With r2SCAN meta-GGA, we obtain for HfTa2N4 [Cmcm] a volume of 11.1 Å³/atom.